DFT results

rock-salt zinc oxide (Fm-3m), neutral O-site vacancy, 54-atom cell, O-rich by r²SCAN -> defect formation energy 4.64 eV